r2SCAN gives a neutral Sc monovacancy (V_Sc) (8-fold site) in Ga2ZnAgSc4 in No. 166 (32-atom cell) a mean outward relaxation of the nearest neighbours around the defect of -0.123 Å and a largest atomic shift in the host crystal of 0.414 Å.

r2SCAN gives neutral Ga on the In site (Ga_In) (site 2 of 5) in ordered In0.625Ga0.375As0.5Sb0.5 in No. 1 (32-atom cell) a mean outward relaxation of the nearest neighbours around the defect of -0.120 Å and a largest atomic shift in the host crystal of 0.130 Å.

r2SCAN+rVV10 gives a neutral I monovacancy (V_I) in CoTeI in No. 59 (24-atom cell) a mean outward relaxation of the nearest neighbours around the defect of 0.114 Å and a largest atomic shift in the host crystal of 0.114 Å.

r2SCAN predicts that a neutral O monovacancy (V_O) (site 1 of 3) in InNa3P2O8 in No. 12 (42-atom cell) has a mean outward relaxation of the nearest neighbours around the defect of -0.188 Å and a largest atomic shift in the host crystal of 0.240 Å.